Sc2S2Se (Immm), (100) slab, thickness t = 14.9 Å; MACE-MPA-0 (machine-learned potential); surface energy 0.9 J/m2
Ca5Bi3O12 (P-62m), point defect Vac_{Bi}⁰, 40-atom simulation cell; DFT (PBEsol) (remark: doubtful: the cell isn't fully relaxed); density of states within about 0.4 eV of the Fermi level 0.305 states/eV per atom